Simulation summary

| Formula | Functional | Remark | Length of the I–H bond in the adsorbed state [Å] |
|---|---|---|---|
| HI adsorbed on Al-terminated D023-ZrAl3(110) | rev-vdW-DF2 | some starts fell apart, so it may be short-lived | 1.75 |